{"formula": "Al₂GaScN₄", "sg": "R3m", "case": "(0001) biaxial strain, ε = +2.25%", "xc": "DFT-LDA", "average volume per atom [Å³ per atom]": 11.8}